Q: What does LDA give for orthorhombic WTeO3Se3 (#35) (at 4 GPa)?
A: The DOS within ~0.2 eV of EF is 0.511 states/eV per atom.

Q: What does SCAN give for HfTiCoSi2 (I-4m2)?
A: The DOS within ~0.2 eV of EF is 0.515 states/eV per atom, the spin polarisation near the Fermi level is 52.19 % and the maximum atom-resolved spin moment is 1.227 μ_B.

Q: What does PBE give for orthorhombic AgCuCoSn (#25) (+4.5% shear strain between [010] and [100])?
A: The DOS within ~0.2 eV of EF is 0.476 states/eV per atom.

Q: What does rSCAN give for an atomically thin sheet of GeIn2S2Te2?
A: The DOS within ~0.2 eV of EF is 0.215 states/eV per atom.

Q: What does PBE give for hexagonal LuY (#187)?
A: The DOS within ~0.2 eV of EF is 1.690 states/eV per atom and the average band velocity magnitude at EF is 3.103 10⁵ m/s.

Q: What does LDA give for hexagonal WReSe4 (#187)?
A: The DOS within ~0.2 eV of EF is 0.556 states/eV per atom.

Q: What does MS2 give for RhCo (P-6m2) (+2% biaxial strain in the (0001) plane)?
A: The DOS within ~0.2 eV of EF is 0.886 states/eV per atom, the average band velocity magnitude at EF is 4.035 10⁵ m/s, the spin polarisation near the Fermi level is -35.70 % and the maximum atom-resolved spin moment is 2.088 μ_B.

Task: estimate the PBE result for CoPtNi6 (P4/mmm).
Answer: DOS within ~0.2 eV of EF 1.416 states/eV per atom, spin polarisation near the Fermi level -71.18 % and maximum atom-resolved spin moment 1.835 μ_B

Task: estimate the r²SCAN result for Hf3Nb3C4 (P3m1) (at 4 GPa).
Answer: DOS within ~0.2 eV of EF 0.562 states/eV per atom

Q: What does r2SCAN+rVV10 give for orthorhombic Ta2W (#69) (+1.5% uniaxial strain along [100], other dimensions held)?
A: The DOS within ~0.2 eV of EF is 0.893 states/eV per atom and the average band velocity magnitude at EF is 5.733 10⁵ m/s.

Q: What does PBE give for rhombohedral InCu3O2 (#166) (at 5 GPa)?
A: The DOS within ~0.2 eV of EF is 0.109 states/eV per atom.

Q: What does r²SCAN give for HfZrN2 (P-6m2) (+3.6% uniaxial strain along [0001])?
A: The DOS within ~0.2 eV of EF is 0.313 states/eV per atom.

Task: estimate the PBEsol result for Fe4Co3Pt (P4/mmm) (on the lattice of Fe4Co3Ni).
Answer: DOS within ~0.2 eV of EF 0.959 states/eV per atom, spin polarisation near the Fermi level -70.04 % and maximum atom-resolved spin moment 2.672 μ_B

Q: What does PBE give for hexagonal Pd6GeSi2 (#174) (+1.5% biaxial strain in the (0001) plane) (remark: doubtful: the k-mesh, or the interpolation on it, may be too coarse)?
A: The DOS within ~0.2 eV of EF is 0.225 states/eV per atom.

Task: estimate the PBEsol result for orthorhombic SnGeSi (#44) (+1.6% biaxial strain in the (100) plane).
Answer: DOS within ~0.2 eV of EF 0.125 states/eV per atom, total energy per atom referenced to zero strain 4.644 meV per atom and mean in-plane stress σ∥ (positive = tensile) 1.885 GPa

Q: What does LDA (VWN) give for an atomically thin sheet of TaSSe?
A: The DOS within ~0.2 eV of EF is 0.562 states/eV per atom.

Q: What does PBEsol give for a sheet of TaNbS2Se2 (-2% uniaxial strain along a shortest lattice vector)?
A: The DOS within ~0.2 eV of EF is 0.521 states/eV per atom, the total energy per atom referenced to zero strain is 4.177 meV per atom and the uniaxial stress as force per unit width (positive for tension) is -1.963 N/m.

Q: What does r2SCAN+rVV10 give for rhombohedral CuAlNBr (#160)?
A: The DOS within ~0.2 eV of EF is 0.353 states/eV per atom and the average band velocity magnitude at EF is 3.318 10⁵ m/s.

Task: estimate the r²SCAN result for tetragonal LaAgPb5 (#123) (+0.75% biaxial strain in the (001) plane).
Answer: DOS within ~0.2 eV of EF 0.419 states/eV per atom

Q: What does PBE give for orthorhombic Cr3AlB4 (#47)?
A: The DOS within ~0.2 eV of EF is 0.495 states/eV per atom.

Task: estimate the LAK result for TaNb2C3 (Cm).
Answer: DOS within ~0.2 eV of EF 0.767 states/eV per atom

Task: estimate the PBE result for rhombohedral MgSiP2 (#166).
Answer: DOS within ~0.2 eV of EF 0.380 states/eV per atom and average band velocity magnitude at EF 5.748 10⁵ m/s

Task: estimate the PBEsol result for monoclinic ZrWAl6 (#12).
Answer: DOS within ~0.2 eV of EF 0.285 states/eV per atom

Task: estimate the r²SCAN result for tetragonal Cd2InSbO2 (#139).
Answer: DOS within ~0.2 eV of EF 0.122 states/eV per atom

Task: estimate the PBE result for orthorhombic TiTaGe2 (#65) (at 5 GPa).
Answer: DOS within ~0.2 eV of EF 0.548 states/eV per atom

Task: estimate the PBE result for orthorhombic CaYAl8 (#65).
Answer: DOS within ~0.2 eV of EF 0.538 states/eV per atom

Task: estimate the PBEsol result for hexagonal Co5Cu (#189).
Answer: DOS within ~0.2 eV of EF 0.731 states/eV per atom, spin polarisation near the Fermi level -58.50 % and maximum atom-resolved spin moment 1.686 μ_B

Q: What does r²SCAN give for monoclinic TiNbAl6 (#12) (+2% biaxial strain in the (100) plane)?
A: The DOS within ~0.2 eV of EF is 0.332 states/eV per atom.

Task: estimate the TPSS result for trigonal Ti2TaW3 (#156) (-0.8% biaxial strain in the (0001) plane).
Answer: DOS within ~0.2 eV of EF 1.048 states/eV per atom

Task: estimate the vdW-DF-cx result for hexagonal Sc2AlSb3 (#187).
Answer: DOS within ~0.2 eV of EF 0.294 states/eV per atom

Task: estimate the LDA+SOC result for elpasolite-type Cs2KAgF6.
Answer: DOS within ~0.2 eV of EF 1.031 states/eV per atom

Q: What does PBEsol give for ZnMn3Te4 (P-3m1) (on the lattice of CdMn3Te4)?
A: The DOS within ~0.2 eV of EF is 0.657 states/eV per atom, the spin polarisation near the Fermi level is -4.52 % and the maximum atom-resolved spin moment is 3.799 μ_B.